ordered Si$_{0.5}$Ge$_{0.5}$O$_2$(010) (space group #65), slab thickness = 6.1 Å; HSE06@PBE; theoretical smallest direct gap: 4.372 eV
Mo$_2$W$_2$Nb$_3$(10$\bar{1}$1) (space group #166), slab thickness = 3.8 Å; HISS (remark: doubtful: it includes the strain energy of another functional's geometry); surface energy: 3.56 J/m²
Mo$_2$TiZrSi$_4$ (space group #25), neutral point defect V$_{\mathrm{Si}}$ (next to 3 Mo, 6 Si, 2 Ti and 1 Zr), cell size N$_{atoms}$ = 32; optPBE-vdW; density of states within about 0.4 eV of the Fermi level: 0.761 states/eV per atom
ordered Sn$_{0.0625}$Si$_{0.4375}$Ge$_{0.5}$ (space group #115); DFT-r2SCAN; lattice constant a: 3.967 Å; lattice constant c: 22.51 Å
HfAuIn (space group P-6m2), (11-20) surface, 11.7 Å film; DFT-PBEsol; work function: 4.47 eV
NiCo$_7$Ru$_4$ (space group #156), point defect Cu$_{\mathrm{Ru}}$ (site 3 of 4), x_Cu = 25%; DFT-PBEsol; density of states within about 0.4 eV of the Fermi level: 1.152 states/eV per atom; spin polarisation near the Fermi level: -17.35 %; net spin moment of the cell: 9.652 μB; largest spin moment on one atom: 1.726 μB
GaIn$_4$As$_4$Sb(010) (space group #8), slab thickness = 8.6 Å; DFT-HSE06; electron affinity: 3.72 eV
Sc$_5$Si$_2$Sb (space group #69), neutral point defect V$_{\mathrm{Sc}}$ (4-fold site), 32-atom cell, μ$_i$ = μ$_i$(pure element); PET-MAD-S 1.6 (machine-learned potential); formation energy: 1.88 eV
ordered Rb$_{0.5}$Li$_{0.5}$Br(100) (space group #71), slab thickness = 6.4 Å; DFT-HSE06; electron affinity: 1.76 eV
Sc$_2$GeN(10$\bar{1}$0) (space group #194), slab thickness = 13.9 Å; DFT-r2SCAN (remark: doubtful: the cell's symmetry or starting geometry may have kept it from a lower structure); work function: 3.58 eV
NaCsPo(100) (space group #129), slab thickness = 10.7 Å; DFT-PBEsol; electron affinity: 2.16 eV
InTi$_4$GeN$_2$(11$\bar{2}$0) (space group #187), slab thickness = 6.0 Å; vdW-DF3-opt1; density of states within about 0.2 eV of the Fermi level: 0.611 states/eV per atom